compound	symmetry	method	remark	ΔEf [eV/atom]	experimental value
LaBr3	P6_3/mmc, #194	HSE06	-	-2.09	LaBr3 (P63/m): formation enthalpy = -907.2 kJ/mol
Bi2La	Cmcm, #63	r2SCAN	doubtful: it includes the strain energy of another functional's geometry	-0.83	-
Pt4Cd2InGa	P4/mmm	r2SCAN	-	-0.48	-
CrFe2Al	P4/mmm	HSE06	-	0.76	-
C16H10CdN4O2	P-1, #2	LDA	doubtful: it includes the strain energy of another functional's geometry	-0.11	-
AgPd4La	F-43m, #216	OFR2	-	-0.54	-
SnHfSSe3	Cm, #8	HSE06	doubtful: it includes the strain energy of another functional's geometry	-0.92	-
Au2PbSiS4	I222, #23	PBEsol	doubtful: it relaxed to a cell whose proportions differ from the given one's by over 8%	-0.37	-
Ga5H9	I4mm	rev-vdW-DF2	-	0.26	-
Bi4InSe7	P-3m1, #164	LDA	doubtful: it includes the strain energy of another functional's geometry	-0.32	-
Ag2CaLi2Sb2	R-3m, #166	PET-OMAD-S (machine-learned potential)	-	-0.57	-
Ca3SeO6	R-3, #148	RPA@r2SCAN	-	-2.39	-
TaPtS4	P2/m	rVV10	-	-0.70	-
AlHf2	I4/mmm, #139	rev-vdW-DF2	doubtful: it includes the strain energy of another functional's geometry	-0.25	-
Ag3NiBa2Si2	P3m1, #156	MACE-MPA-0 (machine-learned potential)	-	-0.19	-
ZrIrTe4	P2/m, #10	HSE06	doubtful: it includes the strain energy of another functional's geometry	-0.64	-